We ran DFT (r2SCAN) on the Co-Ni-Cu compound CoNi3Cu in R3m, rhombohedral and found that its average atomic basin volume of cobalt from Bader analysis is 10.4 Å^3, its average atomic basin volume of nickel from Bader analysis is 10.8 Å^3 and its average atomic basin volume of copper from Bader analysis is 10.8 Å^3.